the reaction C2H5* → CH3CH* + H* on Al-terminated RuAl(100)
functional: rev-vdW-DF2
C-H distance in the transition state (breaking bond): 1.53 Å
magnitude of the transition state's imaginary frequency (rigid slab): 1272 cm-1
net Bader charge on the adsorbate in the transition state: -1.24 e
zero-point correction to the forward barrier: -0.19 eV

the reaction CH3C* → CH2C* + H* on Mo(110)
functional: rev-vdW-DF2
C-H distance in the transition state (breaking bond): 1.61 Å
magnitude of the transition state's imaginary frequency (rigid slab): 949 cm-1
net Bader charge on the adsorbate in the transition state: -1.07 e
zero-point correction to the forward barrier: -0.14 eV

Rh(CH₂CHCH₂)₃* → Rh(CH₂CHCH₂)₂(CH₂CCH₂)* + H* step on the Si-terminated RhSi(011) slab (MnP prototype, axes b < a < c)
functional: rev-vdW-DF2
C-H distance in the transition state (breaking bond): 1.71 Å
magnitude of the transition state's imaginary frequency (rigid slab): 603 cm-1
net Bader charge on the adsorbate in the transition state: -0.94 e
zero-point correction to the forward barrier: -0.18 eV

elementary step Rh(CH₂CHCHCH₂)* + O* → Rh(CH₂CHCCH₂)* + OH* on Rh(111)
functional: rev-vdW-DF2
C-H distance in the transition state (breaking bond): 1.42 Å
H-O distance in the transition state (forming bond): 1.24 Å
magnitude of the transition state's imaginary frequency (rigid slab): 1541 cm-1
net Bader charge on the adsorbate in the transition state: -0.68 e
zero-point correction to the forward barrier: -0.23 eV

the reaction CH3C(C)C(C)CH3* → CH3C(C)C(C)CH2* + H* on Ru(0001)
functional: rev-vdW-DF2
C-H distance in the transition state (breaking bond): 1.47 Å
magnitude of the transition state's imaginary frequency (rigid slab): 703 cm-1
net Bader charge on the adsorbate in the transition state: -1.00 e
zero-point correction to the forward barrier: -0.17 eV

bond cleavage in CH₂NCH₂* yielding CH₂NCH* and H* on the Mo/N-terminated (001) facet of β-phase Mo₂N
functional: rev-vdW-DF2
remark: the program warned about an electronic state
C-H distance in the transition state (breaking bond): 1.70 Å
magnitude of the transition state's imaginary frequency (rigid slab): 732 cm-1
net Bader charge on the adsorbate in the transition state: -1.14 e
zero-point correction to the forward barrier: -0.12 eV

hydrogen transfer from CH₃CH₂C* to the Sc/Si-terminated ScSi(010) surface (c < a < b axis convention) to give CH₃CHC* and H*
functional: rev-vdW-DF2
C-H distance in the transition state (breaking bond): 1.91 Å
magnitude of the transition state's imaginary frequency (rigid slab): 576 cm-1
net Bader charge on the adsorbate in the transition state: -1.88 e
zero-point correction to the forward barrier: -0.18 eV

reaction Cu(acac)* → Cu(CH3C(O)CHC(CH2)O)* + H* on Al-terminated θ-CuAl2(001), acac: acetylacetonate
functional: rev-vdW-DF2
remark: the surface itself rearranges
C-H distance in the transition state (breaking bond): 1.61 Å
magnitude of the transition state's imaginary frequency (rigid slab): 882 cm-1
net Bader charge on the adsorbate in the transition state: -2.55 e
zero-point correction to the forward barrier: -0.17 eV